{"compound": "TiPbO3", "space_group": "R3m, no. 160", "method": "DFT-LDA", "ΔE relative to Pm-3m [meV per atom]": -13.79}
{"compound": "PbSe", "space_group": "Cmcm", "method": "PET-MAD-S 1.6 (machine-learned potential)", "remark": "doubtful: it includes the strain energy of another functional's geometry", "ΔE relative to Pm-3m [meV per atom]": -222.1}
{"compound": "hexagonal YAlO3", "space_group": "P63/mmc", "method": "DFT (PBEsol)", "ΔE relative to Pm-3m [meV per atom]": -14.54}
{"compound": "NbKO3", "space_group": "P4mm, no. 99", "method": "SCAN", "ΔE relative to Pm-3m [meV per atom]": -5.49}
{"compound": "bcc Si", "space_group": "Im-3m, no. 229", "method": "PET-OMAD-S (machine-learned potential)", "remark": "doubtful: it includes the strain energy of another functional's geometry", "ΔE relative to Pm-3m [meV per atom]": 138.6}
{"compound": "Bi", "space_group": "Fm-3m, no. 225", "method": "DFT-LDA", "remark": "doubtful: it includes the strain energy of another functional's geometry", "ΔE relative to Pm-3m [meV per atom]": 126.5}
{"compound": "T1-phase NbNaO3", "space_group": "Cmcm, no. 63", "method": "DFT (PBE)", "remark": "doubtful: it includes the strain energy of another functional's geometry", "ΔE relative to Pm-3m [meV per atom]": -11.30}
{"compound": "cubic HfPbO3", "system": "starting symmetry: Pmmm", "method": "DFT (PBEsol)", "ΔE relative to Pm-3m [meV per atom]": 0.00}
{"compound": "FeNi3", "space_group": "Pmmn, no. 59", "method": "SevenNet-l3i5 (machine-learned potential)", "ΔE relative to Pm-3m [meV per atom]": -5.64}
{"compound": "NbAgO3", "space_group": "P4/mbm, no. 127", "method": "DFT (PBE)", "ΔE relative to Pm-3m [meV per atom]": -14.37}
{"compound": "AlF3", "space_group": "Pm-3m", "system": "started as R32", "method": "r2SCAN meta-GGA", "ΔE relative to Pm-3m [meV per atom]": 0.02}
{"compound": "cubic AlBiO3", "system": "input structure in space group R-3m", "method": "WC", "remark": "doubtful: it includes the strain energy of another functional's geometry", "ΔE relative to Pm-3m [meV per atom]": -0.01}
{"compound": "cubic SnBaO3", "system": "input structure in space group P4mm", "method": "MACE-MPA-0 (machine-learned potential)", "ΔE relative to Pm-3m [meV per atom]": 0.00}
{"compound": "δ-PbCsI3", "space_group": "Pnma, no. 62", "method": "AM05", "remark": "doubtful: it includes the strain energy of another functional's geometry", "ΔE relative to Pm-3m [meV per atom]": -29.40}
{"compound": "SrTiO3", "space_group": "Amm2", "method": "rigid-ion Morse (force field)", "ΔE relative to Pm-3m [meV per atom]": 0.00}
{"compound": "trigonal Te", "space_group": "P3_221, no. 154", "method": "r²SCAN+D3(BJ)", "ΔE relative to Pm-3m [meV per atom]": -58.97}
{"compound": "Sb", "space_group": "Cmmm", "method": "DFT (PBEsol)", "remark": "doubtful", "ΔE relative to Pm-3m [meV per atom]": -20.45}
{"compound": "HfSrO3", "space_group": "P4/mbm, no. 127", "method": "DFT (PBEsol)", "ΔE relative to Pm-3m [meV per atom]": -24.71}
{"compound": "TiBaO3", "space_group": "Amm2, no. 38", "method": "r2SCAN meta-GGA", "ΔE relative to Pm-3m [meV per atom]": -5.28}
{"compound": "CaZrO3", "space_group": "I4/mcm", "method": "r2SCAN meta-GGA", "remark": "doubtful: it includes the strain energy of another functional's geometry", "ΔE relative to Pm-3m [meV per atom]": -121.1}
{"compound": "PbCsCl3", "space_group": "Pnma, no. 62", "method": "PET-OMat-S (machine-learned potential)", "ΔE relative to Pm-3m [meV per atom]": -5.13}
{"compound": "NbLiO3", "space_group": "Pna2_1, no. 33", "method": "SevenNet-l3i5 (machine-learned potential)", "ΔE relative to Pm-3m [meV per atom]": -138.7}
{"compound": "RbF", "space_group": "F-43m, no. 216", "method": "DFT (PBE)", "ΔE relative to Pm-3m [meV per atom]": -26.16}
{"compound": "Na3SI", "space_group": "R3m, no. 160", "method": "PET-OMat-S (machine-learned potential)", "ΔE relative to Pm-3m [meV per atom]": -0.02}